Computed values

[r²SCAN+D3] a-AsSe (atomic ratio As:Se = 50.5:49.5) (remark: a learned potential made the glass): formation energy E_f = -0.00384 eV atom⁻¹
[r²SCAN with HSE06's shift] amorphous Ge50Si13Se37 (remark: a learned potential made the glass): refractive index at 1550 nm = 3.789
[r2SCAN meta-GGA] FeBP amorphous alloy (atomic ratio Fe:B:P = 67:26:7) (remark: a learned potential made the glass): density = 6.999 g cm⁻³, ΔE_f = -0.0566 eV atom⁻¹
[r²SCAN+rVV10] a-La₁₅.₄Y₁₀.₅Si₆.₄Hf₅.₃O₆₂.₃ (remark: a learned potential made the glass): density = 5.957 g cm⁻³, elastic modulus (E) = 99.0 GPa, mean number of nearest neighbours around a cation = 6.20, average distance between bonded atoms = 2.293 Å, ΔE_f = -3.68 eV atom⁻¹
[r²SCAN+rVV10] a-Si:H (82 at.% Si and 18 at.% H, ρ = 2.319 g/cm³) (remark: a learned potential made the glass): elastic modulus (E) = 108 GPa, ⟨CN⟩ = 4.01, average distance between bonded atoms = 2.331 Å, ΔE_f = 0.245 eV atom⁻¹, pressure (p) = 4.1 GPa
[r2SCAN meta-GGA] amorphous Ti66Hf19Nb15 oxide (remark: a learned potential made the glass): static dielectric constant ε_0 = 27.9
[HSE06 hybrid DFT] a-AsSeS (atomic ratio As:Se:S = 27:16.1:56.9) (remark: a learned potential made the glass): calculated electronic band gap ignoring tail states = 2.64 eV
[r2SCAN meta-GGA] a-GeAsSbSe (atomic ratio Ge:As:Sb:Se = 21:19:22:38) (remark: a learned potential made the glass): static dielectric constant ε_0 = 19.5
[r²SCAN with HSE06's shift] a-Si₁₈.₂Ge₉.₁Zn₉.₁O₆₃.₆ (remark: a learned potential made the glass): calculated Tauc-plot optical bandgap = 4.57 eV, refractive index at 633 nm = 1.608
[r²SCAN with HSE06's shift] amorphous Hf72Si28 oxynitride with 10% N (remark: a learned potential made the glass): calculated Tauc-plot optical bandgap = 4.66 eV, refractive index at 633 nm = 2.009
[r²SCAN+rVV10] a-AsSe (atomic ratio As:Se = 21:79) (remark: a learned potential made the glass): density = 4.270 g cm⁻³, elastic modulus (E) = 12.9 GPa, ⟨CN⟩ = 2.20, average distance between bonded atoms = 2.396 Å, ΔE_f = 0.0300 eV atom⁻¹
[r2SCAN meta-GGA] CoFeNb amorphous alloy (atomic ratio Co:Fe:Nb = 50:38:12) (remark: a learned potential made the glass): density = 8.399 g cm⁻³, ⟨CN⟩ = 12.7, average distance between bonded atoms = 2.597 Å, ΔE_f = 0.0806 eV atom⁻¹
[r²SCAN+rVV10] a-AsTe (atomic ratio As:Te = 49:51) (remark: a learned potential made the glass): density = 5.361 g cm⁻³, elastic modulus (E) = 19.7 GPa, ⟨CN⟩ = 2.57, average distance between bonded atoms = 2.638 Å, ΔE_f = 0.122 eV atom⁻¹
[r²SCAN with HSE06's shift] a-GeSbSe (atomic ratio Ge:Sb:Se = 8:40:52) (remark: a learned potential made the glass): refractive index at 1550 nm = 3.655
[r2SCAN meta-GGA] a-Ta₂₃.₆Mg₈.₇O₆₇.₇ (remark: a learned potential made the glass): static dielectric constant ε_0 = 16.8
[r²SCAN+rVV10] a-Bi₂₀.₇Ta₆.₈Ti₁.₈Te₆.₄O₆₄.₃ (remark: a learned potential made the glass): density = 7.810 g cm⁻³, elastic modulus (E) = 56.5 GPa, mean number of nearest neighbours around a cation = 5.40, average distance between bonded atoms = 2.188 Å, ΔE_f = -1.83 eV atom⁻¹